KHBr₂(112̄0) in No. 194, 7.7 Å film by MACE-MPA-0+D3(BJ) (machine-learned potential) => surface energy 0.21 J/m2